the Cs3H2F(100) surface (I4/mmm) (10.8 Å thick film) was studied in DFT-LDA, where its electron affinity χ equals 1.3 eV.

Within rev-vdW-DF2, the Rb4KF5(110) surface (I4/m) (12.4 Å thick film) is found to have an electron affinity χ of 1.2 eV.

the Cd2HgZn2Se5(11-20) surface (R3m) (8.3 Å thick film) was studied in HISS, where its electron affinity χ equals 4.0 eV.

the LiBeAs(11-20) surface (P63mc) (7.7 Å thick film) was studied in DFT (r2SCAN), where its electron affinity χ equals 2.9 eV.

Within DFT (PBEsol), the HgZnS2(010) surface (Pna21) (11.9 Å thick film) is found to have an electron affinity χ of 4.5 eV.

the Ag2HgSnS3Te(010) surface (Cm) (12.3 Å thick film) was studied in DFT (PBEsol), where its electron affinity χ equals 5.1 eV.

Within DFT (r2SCAN), a slab model of the (11-20) surface of Rb2K2BeAs2 (~8 Å thick, indexed on the ordered crystal's axes) is found to have an electron affinity χ of 2.2 eV.

Within HSE12, a slab model of the (11-20) surface of Rb2YScS4 (approx. thickness 8 Å, Na instead of the outermost Rb) is found to have an electron affinity χ of 1.4 eV.

An ultrathin sheet of SiTe (C2) (1L) was studied in HSEsol (remark: doubtful: this k-mesh is coarse for a metal), where its electron affinity χ equals 3.5 eV.

The (010) surface of Na2HOBr (P21/m) (5.6 Å film) was studied in HLE16, where its electron affinity χ equals 1.8 eV.

Within WC, the Ga5NPAs3(100) surface (Imm2) (7.6 Å thick film) is found to have an electron affinity χ of 4.5 eV.

the scheelite-type LuPO4(001) surface (8.2 Å thick film) was studied in HLE16, where its electron affinity χ equals 2.8 eV.

The (010) surface of Sr2Bi2O2Te3 (C2/m) (4.2 Å film) was studied in vdW-DF2, where its electron affinity χ equals 3.6 eV.

Within HISS, the ThP2S6(101) surface (P42/m) (11.3 Å thick film) is found to have an electron affinity χ of 4.0 eV.

Within DFT (PBEsol), the Cd4MnS4Se(100) surface (I-4) (18.3 Å thick film) is found to have an electron affinity χ of 4.8 eV.

Within DFT (PBEsol), the MgCN2(110) surface (I-42d) (9.5 Å thick film) (remark: doubtful: the cells may differ in a second way, such as a distortion that only some of them made, so their differences needn't come from the stated change) is found to have an electron affinity χ of 2.3 eV.

Within r²SCAN+D3(BJ), the (010) surface of Cs2PdBi2 (Cmcm) (15.1 Å film) is found to have an electron affinity χ of 1.7 eV.

Within hybrid DFT (HSE06), the (100) surface of RbLiCl2 (Cmcm) (8.2 Å film) is found to have an electron affinity χ of 1.5 eV.

Within hybrid DFT (HSE06), the Ag2Zn2TeO6(010) surface (C2/m) (9.2 Å thick film) is found to have an electron affinity χ of 3.5 eV.

Within r²SCAN+rVV10, the Cd3Zn2Te5(010) surface (Cm) (4.5 Å thick film) is found to have an electron affinity χ of 3.1 eV.

A slab model of the (100) surface of KLiS (approx. thickness 13 Å, Cs instead of the outermost K) was studied in hybrid DFT (HSE06), where its electron affinity χ equals 1.0 eV.

Within WC, the MgLa2O4(110) surface (Cmce) (5.0 Å thick film) is found to have an electron affinity χ of 0.7 eV.

the BaYb2NiO5(100) surface (Immm) (5.5 Å thick film) was studied in DFT (PBEsol) (remark: doubtful: the cells may be in different spin or electronic states, so their differences needn't come from the stated change; 4f levels left out), where its electron affinity χ equals 2.9 eV.

Within HISS, the SrMgGe(001) surface (Pnma) (4.2 Å thick film) is found to have an electron affinity χ of 1.8 eV.

Within r²SCAN+D3(BJ)-ATM, the (110) surface of KAt (Fm-3m) (12.7 Å film) is found to have an electron affinity χ of 1.9 eV.

the corundum-type In2S3(11-20) surface (9.9 Å thick film) was studied in optPBE-vdW, where its electron affinity χ equals 5.9 eV.

Within DFT (PBEsol), a slab model of the (110) surface of MgF2 (approx. thickness 10 Å, H instead of the outermost F) is found to have an electron affinity χ of 2.2 eV.

Within MS-B86bl, the SrSnS2(010) surface (Pmn21) (11.8 Å thick film) is found to have an electron affinity χ of 1.8 eV.

Within DFT (r2SCAN), a sheet of HfSn2S6 (C2/m) (2 layers) is found to have an electron affinity χ of 5.6 eV.

Within DFT-LDA, the BaGaGeH(11-20) surface (P3m1) (4.3 Å thick film) is found to have an electron affinity χ of 2.8 eV.

Within DFT-LDA, the (010) surface of OsTe2 (Pnnm) (6.4 Å film) is found to have an electron affinity χ of 5.0 eV.

Within HISS, the (010) surface of Mg2Cd3S2Se3 (Cm) (4.2 Å film) is found to have an electron affinity χ of 3.3 eV.